crystal, symmetry, theory, remark, mixing energy relative to Bi3SbS2Te4 and Bi3SbS2Se4 in the Cm structure [meV per atom]
Bi3SbS2Te2Se2, Cm, optB88-vdW, doubtful: it includes the strain energy of another functional's geometry, -11.61